- Sr2CaIn4O9 (space group R32): N12 effective mass of electrons 0.32 m_0
- BSi2P (space group I-42d, No. 122): PBEsol (remark: doubtful: the gap is so narrow that the bands may be inverted) effective mass of electrons 0.29 m_0
- AuGaTe2 (space group Ibam): TASK effective mass of electrons 0.17 m_0
- ZnCd3Ga2N2O4 (space group P1): PBEsol effective mass of electrons 0.08 m_0
- LaSrAsS (space group R3m, No. 160): SCAN effective mass of electrons 0.36 m_0
- NbTa2KRb2O9 (space group P3m1, No. 156): HSE06 effective mass of electrons 0.68 m_0
- Li3BrI2 (space group Imm2, No. 44): MGGAC effective mass of electrons 0.49 m_0
- Li2SnF6 (space group P321): HSE06 effective mass of electrons 0.75 m_0
- Al2GaP3 (space group Cc, No. 9): PBEsol (remark: doubtful) effective mass of electrons 0.33 m_0
- Hg4Pb4Se7S (space group P3m1, No. 156): r2SCAN effective mass of electrons 0.15 m_0
- HgNaCsTe2 (space group I-4m2, No. 119): SCAN effective mass of electrons 0.12 m_0
- Ga2Al2Mn3YO12 (space group C2/m, No. 12): r2SCAN+rVV10 (remark: not the ground state; doubtful) effective mass of electrons 9.19 m_0
- Ag3CuBa2O4 (space group C2/m, No. 12): PBEsol+D3(BJ) effective mass of electrons 1.11 m_0
- TiInCu3Se4 (space group P-43m, No. 215): SCAN effective mass of electrons 1.11 m_0
- Y2MgTe4 (space group C2/m, No. 12): rSCAN (remark: doubtful) effective mass of electrons 0.48 m_0
- ZrSn2S6 (space group P-31m): LDA effective mass of electrons 0.49 m_0
- Hf4Pt4AlInSb2 (space group I-4): N12 effective mass of electrons 0.73 m_0
- AgTl2KH4 (space group Imm2, No. 44): LAK effective mass of electrons 0.39 m_0
- GaBP2 (space group P3m1): r2SCAN effective mass of electrons 0.39 m_0
- Pd2SiGeSe6 (space group Cm, No. 8): rev-vdW-DF2 effective mass of electrons 0.31 m_0
- Pd3Tl2Se4 (space group Fmmm, No. 69): r2SCAN effective mass of electrons 0.28 m_0
- Al3Ga2In2N7 (space group Cm, No. 8): r2SCAN effective mass of electrons 0.21 m_0
- Ga4SeS3 (space group C2/m): r2SCAN+D3(BJ)-ATM effective mass of electrons 0.24 m_0
- Sr5BaS2Te2Se2 (space group Pm, No. 6): GLLB-SC (remark: doubtful) effective mass of electrons 0.41 m_0